Compound & Symmetry & Theory & Heat of formation [eV per atom] \\
\hline
NaBeF3 & Pbcm & r2SCAN+rVV10 & -3.34 \\